Calculated properties

[phonons alone in r2SCAN, at 300 K] GaPd₂ (#62): r2SCAN electron mean free path at 300 K = 8.3 nm
[phonons alone in r2SCAN, at 300 K] NZr (#194): r2SCAN electron mean free path at 300 K = 17.5 nm
[phonons alone in r2SCAN, at 300 K] Be₄CoNi₃ (#229): r2SCAN electron mean free path at 300 K = 43.8 nm
[phonons alone in r2SCAN, at 300 K] NiScZn (#63): r2SCAN electron mean free path at 300 K = 7.4 nm